{"formula": "a bilayer of GaSe-type GaInS2 (S-Ga-In-S from the bottom) on SnS2 in AbC AbbA stacking", "case": "sites lettered from the bottom, anions in capitals, strained to a common lattice", "xc": "HSE06 on r2SCAN+rVV10 geometries", "remark": "not checked against measurements", "theoretical band gap [eV]": 1.69}
{"formula": "B1-phase ZnO with Ga occupying 8.33% of the cation sites and 4.17% of the cation sites vacant for charge compensation", "case": "fully relaxed Zn42Ga4O48 supercell, one special quasi-random structure", "xc": "HSE06 on r2SCAN+rVV10 geometries", "remark": "this method missed its lab check", "theoretical band gap (counting any defect levels) [eV]": 2.89}